r²SCAN gives tetragonal ReAl (No. 129) a volume-normalized absorption cross-section of a small spherical particle in water, averaged over λ = 700–1350 nm of 2.2 μm² per μm³ and a volume-normalized absorption cross-section of a small spherical particle in water, averaged over λ = 400–700 nm of 4.8 μm² per μm³.
r²SCAN+rVV10 gives α-NbPd3 a volume-normalized absorption cross-section of a small spherical particle in water, averaged over λ = 700–1350 nm of 2.9 μm² per μm³ and a volume-normalized absorption cross-section of a small spherical particle in water, averaged over λ = 400–700 nm of 5.9 μm² per μm³.
r²SCAN predicts that trigonal Mg3NiPt2Sn3 (No. 156) has a volume-normalized absorption cross-section of a small spherical particle in water, averaged over λ = 700–1350 nm of 3.0 μm² per μm³ and a volume-normalized absorption cross-section of a small spherical particle in water, averaged over λ = 400–700 nm of 35.7 μm² per μm³.
GGA-PBEsol gives tetragonal NbW2Al (No. 131) (wavelength: 633, thickness: 10) a volume-normalized absorption cross-section of a small spherical particle in water, averaged over λ = 700–1350 nm of 3.2 μm² per μm³ and an average interband ε2 from 800 to 2500 nm of 52.6.
r²SCAN predicts that rhombohedral YThSe2 (No. 166) has a volume-normalized absorption cross-section of a small spherical particle in water, averaged over λ = 700–1350 nm of 5.4 μm² per μm³ and a volume-normalized absorption cross-section of a small spherical particle in water, averaged over λ = 400–700 nm of 43.8 μm² per μm³.
r²SCAN gives SrPtAl (Pnma) a volume-normalized absorption cross-section of a small spherical particle in water, averaged over λ = 700–1350 nm of 6.1 μm² per μm³ and a volume-normalized absorption cross-section of a small spherical particle in water, averaged over λ = 400–700 nm of 23.3 μm² per μm³.
r²SCAN+rVV10 gives trigonal RePt6Cu2 (No. 164) a volume-normalized absorption cross-section of a small spherical particle in water, averaged over λ = 700–1350 nm of 2.4 μm² per μm³ and a volume-normalized absorption cross-section of a small spherical particle in water, averaged over λ = 400–700 nm of 12.1 μm² per μm³.
r²SCAN gives orthorhombic LuNiGa2 (No. 63) a volume-normalized absorption cross-section of a small spherical particle in water, averaged over λ = 700–1350 nm of 5.2 μm² per μm³ and a volume-normalized absorption cross-section of a small spherical particle in water, averaged over λ = 400–700 nm of 15.7 μm² per μm³.
r²SCAN+rVV10 predicts that trigonal Sn4Sb5Te3 (No. 164) has a volume-normalized absorption cross-section of a small spherical particle in water, averaged over λ = 700–1350 nm of 1.4 μm² per μm³ and a volume-normalized absorption cross-section of a small spherical particle in water, averaged over λ = 400–700 nm of 7.7 μm² per μm³.
r²SCAN gives orthorhombic CaNiGa2 (No. 63) a volume-normalized absorption cross-section of a small spherical particle in water, averaged over λ = 700–1350 nm of 4.9 μm² per μm³ and a volume-normalized absorption cross-section of a small spherical particle in water, averaged over λ = 400–700 nm of 24.2 μm² per μm³.
r²SCAN gives hexagonal Ni2HgIn9 (No. 191) a volume-normalized absorption cross-section of a small spherical particle in water, averaged over λ = 700–1350 nm of 2.6 μm² per μm³ and a volume-normalized absorption cross-section of a small spherical particle in water, averaged over λ = 400–700 nm of 9.9 μm² per μm³.
r²SCAN predicts that orthorhombic LiPtSb (No. 62) has a volume-normalized absorption cross-section of a small spherical particle in water, averaged over λ = 700–1350 nm of 5.3 μm² per μm³ and a volume-normalized absorption cross-section of a small spherical particle in water, averaged over λ = 400–700 nm of 24.9 μm² per μm³.
r²SCAN gives Cr3Si-type Nb3Sb a volume-normalized absorption cross-section of a small spherical particle in water, averaged over λ = 700–1350 nm of 3.6 μm² per μm³ and a volume-normalized absorption cross-section of a small spherical particle in water, averaged over λ = 400–700 nm of 9.9 μm² per μm³.